First-principles data

Q: What does HSE06+D3 give for AlGa3S4F4 (space group P3m1)?
A: The ρ_calc is 3.138 g/cm3, the average nearest-neighbor distance ⟨d_NN⟩ is 1.916 Å, the lattice constant a is 7.263 Å, the lattice parameter c is 5.101 Å, the average nearest-neighbor distance for gallium atoms is 1.761 Å and the average nearest-neighbor distance for aluminum atoms is 1.650 Å.